According to r2SCAN, SrCo3O4 (strontium cobalt oxide) (space group I-42m) has an in-plane strain for the best match to the Ni(001) substrate without symmetry breaking of 7.4 %, a minimum matching area on Ni(001) within 2% lattice mismatch of 54 Å², an in-plane strain for the best simple symmetry-conserving match to the nickel (001) substrate of 7.4 % and a misfit strain for the best simple lattice match to Ni(001) of 7.4 %.
According to r2SCAN, NaMn2GaO4 (space group I-4) has an in-plane strain for the best match to the Ni(001) substrate without symmetry breaking of 5.1 %, a minimum matching area on Ni(001) within 2% lattice mismatch of 109 Å², an in-plane strain for the best simple symmetry-conserving match to the nickel (001) substrate of 5.1 % and a misfit strain for the best simple lattice match to Ni(001) of 5.1 %.
According to r2SCAN, KCuCoS2 (potassium copper cobalt sulfide) (space group I-4m2) has an in-plane strain for the best match to the Ni(001) substrate without symmetry breaking of 10.2 %, a minimum matching area on Ni(001) within 2% lattice mismatch of 30 Å², an in-plane strain for the best simple symmetry-conserving match to the nickel (001) substrate of 10.2 % and a misfit strain for the best simple lattice match to Ni(001) of 10.2 %.